According to HSE06, with r2SCAN's spin-orbit correction, ZnGaAlO$_{4}$ (Imma, #74) (wavelength: 213, thickness: 1000, diameter: 30, bias: 2, gap: HSE06, bands: semilocal) has a calculated bandgap of the photodiode absorber of 5.08 eV.